Simulation summary

| Crystal | Symmetry | System | Theory | Remark | Average relaxation-induced bond strain with respect to the ideal as-cut geometry [%] | Maximum internuclear distance across the wire [Å] |
|---|---|---|---|---|---|---|
| triniobium aluminide (Nb3Al) | Pm-3n, cubic | free-standing wire, 0.77 nm across and running along [111],, 24-atom Al6Nb18 repeat unit | DFT-r2SCAN | magnetic here, unlike the bulk, perhaps spuriously | -3.2 | 6.6 |
| vanadium disilicide (VSi2) | P6222, hexagonal | free-standing wire, 0.95 nm across and running along [0001],, 36-atom V12Si24 repeat unit | DFT-r2SCAN | magnetic here, unlike the bulk, perhaps spuriously | 0.0 | 9.1 |